Q: What does DFT-r2SCAN give for CdGeO<sub>3</sub> ilmenite (R-3)?
A: The static dielectric constant ε<sub>0</sub> is 12.5.